Computed values

* tantalum at the coincidence-lattice interface of copper (111) with the oxygen-terminated (0001) face of α-quartz SiO2, most stable solute position, Γ = 1/0.66 atoms/nm², 4:1 interface supercell, twisted by 0°, SiO2 lattice strained 2.8% and 2.8%: DFT (r2SCAN) (remark: an idealized interface, with no sites tried inside the SiO2) shortest Ta-O distance from the solute 1.83 Å, shortest Ta-Cu distance from the solute 2.45 Å, Q_Bader(Ta solute) 2.38 e, local magnetic moment of the Ta solute from Hirshfeld analysis 0.00 μB, V_Vor(Ta solute) 11.5 Å³